Simulation summary

DFT-PBEsol gives VGe in P2$_1$3 (using the RuGe cell parameters) (remark: without LO-TO splitting) a highest zone-center phonon of 333 cm-1.

PET-OMAD-S (machine-learned potential) gives RbScO$_2$ in P6$_3$/mmc (+2% [1$\bar{1}$00] uniaxial strain, lateral dimensions fixed) (remark: without LO-TO splitting) a highest zone-center phonon of 581 cm-1.

MACE-MPA-0 (machine-learned potential) predicts that ordered CsK$_{0.5}$Rb$_{0.5}$Te in P$\bar{4}$m2 (remark: without LO-TO splitting) has a highest zone-center phonon of 80 cm-1.

DFT-PBEsol predicts that MoGeO2 in C2/m (-3% biaxial strain in the (010) plane, other dimensions held) (remark: doubtful; without LO-TO splitting) has a highest zone-center phonon of 644 cm-1.

DFT-PBEsol gives Ti$_2$V$_3$Fe in R$\bar{3}$m (remark: without LO-TO splitting) a highest zone-center phonon of 403 cm-1.

hybrid DFT (HSE06) gives Sc$_6$As$_2$PSe$_3$ in C2/m (ε_[100] = +2.4%, uniaxial) (remark: without LO-TO splitting) a highest zone-center phonon of 309 cm-1.

PET-OMat-S (machine-learned potential) predicts that MoCo in P4/mmm (biaxially strained by -1% in the (001) plane) (remark: without LO-TO splitting) has a highest zone-center phonon of 236 cm-1.

DFT-PBEsol predicts that KAlSeTe in I212121 (remark: without LO-TO splitting) has a highest zone-center phonon of 370 cm-1.

DFT (r2SCAN) gives ordered InP$_{0.75}$Sb$_{0.25}$ in R3m (using the In$_4$As$_3$Sb cell parameters) (remark: without LO-TO splitting) a highest zone-center phonon of 297 cm-1.

hybrid DFT (HSE06) predicts that Ga2Al2As3Sb in Cmm2 (+1% uniaxial strain along [010]) (remark: without LO-TO splitting) has a highest zone-center phonon of 363 cm-1.

MACE-MPA-0 (machine-learned potential) predicts that CsCl-type RhMn (remark: without LO-TO splitting) has a highest zone-center phonon of 197 cm-1.

PET-OMat-S (machine-learned potential) predicts that Nb$_2$PtCu in I4/mmm (remark: without LO-TO splitting) has a highest zone-center phonon of 233 cm-1.